Calculated properties

[a collision-limit estimate on r2SCAN-D4//PBE0-D3(BJ)] gas-phase reaction SbCl2(NCO) → SbCl2 + NCO (remark: not checked against measurements): log10 of an upper bound on the high-pressure rate constant in s⁻¹ at 200 °C = -16.7, log10 of an upper bound on the high-pressure rate constant in s⁻¹ at 300 °C = -10.6, log10 of an upper bound on the high-pressure rate constant in s⁻¹ at 400 °C = -6.4
[r²SCAN] orthorhombic Hf0.5Zr0.5O2 between W(001) electrodes with 6.0 more O per nm², W atom (bonded to 2 O at 2.04 to 2.07 Å and 6 W at 2.64 to 3.12 Å; in the electrode's outer plane that the polarization points towards) in a stack (remark: one small model of the interface; the stack has a lower, rebuilt form): ground-state QTAIM charge of W = 0.73 e
[ωB97M-V//ωB97X-D3(BJ)] gaseous HfF3(NMe3), name: trifluoro(trimethylamine)hafnium (remark: not checked against measurements): adiabatic ionization energy = 5.29 eV
[PBEsol + transition-state theory with r2SCAN vibrations] W5Si3 (space group I4/mcm), 0.2 at.% excess W (remark: the same calculation in r2SCAN missed its lab check on diffusion in compounds; leaves out a mechanism that could be faster; a lower path may exist): Ea of W net-transport diffusivity (not tracer) at 300 °C, ⊥ c = 5.33 eV, log10 of the mass-transport (not tracer) diffusion coefficient of W in cm²/s at 100 °C in the basal plane = -71.6, log10 of the mass-transport (not tracer) diffusion coefficient of W in cm²/s at 300 °C in the basal plane = -46.4, log10 of the mass-transport (not tracer) diffusion coefficient of W in cm²/s at 400 °C in the basal plane = -39.5
[LDA] wz-Al0.75Sc0.25N with a cation-site In concentration of 16.7%, zero external stress, random alloy modelled by one Al28Sc12In8N48 SQS: longitudinal bulk acoustic wave velocity along the c axis, open circuit = 8.05 km/s
[LDA] (La, Al) co-substituted perovskite SrTiO3 (1 La on Sr sites and 1 Al on Ti sites per 4 formula units), lowest-energy arrangement identified, (110) epitaxial film, biaxial misfit strain 0%, P1, apc ≤ bpc (remark: not checked against measurements; for one orientation of the dopants; the cell is polar, so this may be a frozen ferroelectric's response; omits the quantum motion that keeps real SrTiO3 non-polar; includes local shifts around the defects): ionic dipole moment per unit volume from formal charges = 2.3 μC/cm²
[r2SCAN+rVV10] W (110), bare, reaction MoCl5 → MoCl4* + Cl* at a full inhibitor layer of benzaldehyde (bound by benzaldehyde → C7H5O* + ½ H2; 2.0 per nm²), 1.48 nm² of surface per supercell (remark: not checked against measurements; an unconfirmed saddle; other bonds change too; the inhibitors move aside, over an unknown barrier): ΔE‡ relative to the separated reactants = -0.96 eV, transition-state energy relative to the adsorbed state = 1.43 eV, shift of the transition-state energy by the inhibitor, inhibited less uninhibited surface, each at its best site = 5.80 eV
[r2SCAN+rVV10] wz-GaN with a cation-site In concentration of 16.7%, (0001) film, in-plane biaxial strain -1%, a single quasi-random Ga40In8N48 configuration (remark: not checked against measurements): lattice constant a = 3.204 Å, unit-cell parameter c = 5.289 Å
[optB88-vdW//r2SCAN+rVV10] Cu (111), bare, reaction Hf(NEtMe)4 → C12H31HfN4* + H* (by C-H scission; Hf(NEtMe)4 = tetrakis(ethylmethylamido)hafnium) at a full inhibitor layer of acetylacetone (enol) (bound by Hacac → C5H7O2* + ½ H2; 2.7 per nm²), 1.48 nm² of surface per supercell (remark: not checked against measurements; the inhibitors move aside, over an unknown barrier): ΔE‡ relative to the separated reactants = 0.21 eV, transition-state energy relative to the adsorbed state = 1.61 eV, shift of the transition-state energy by the inhibitor, inhibited less uninhibited surface, each at its best site = 1.14 eV
[RPBE//rev-vdW-DF2] splitting of surface-bound BH into boron and hydrogen adatoms on the (110) face of molybdenum precovered with 8.9 chlorine atoms per square nanometer, slab area 1.12 × 10⁻¹⁴ cm² per cell (remark: the barrier may be too high, as the path starts above the reactants' lowest state; the layer rearranges into a higher form than its reference, and a lower one may exist): activation energy from the adsorbed reactant = 1.02 eV, TS energy shift, covered minus clean surface, gas-referenced = 1.52 eV
[RPBE//rev-vdW-DF2] Langmuir–Hinshelwood step IrCl* + H* → Ir* + HCl* on the Al/Ir-terminated (110) face of IrAl (remark: this method puts whole depositions too far uphill): surface reaction energy ΔE, each adsorbate in its own cell = 1.82 eV
[HSE06] MAX-phase Ti2GaN, crystal structure from r2SCAN: a-axis ρ₀λ figure of merit in the constant-mean-free-path approximation = 16.5 ×10⁻¹⁶ Ω m², ρ₀λ product along c (constant mean free path approximation) = 14.2 ×10⁻¹⁶ Ω m², ρλ (constant λ, from direction-averaged σ) = 15.7 ×10⁻¹⁶ Ω m²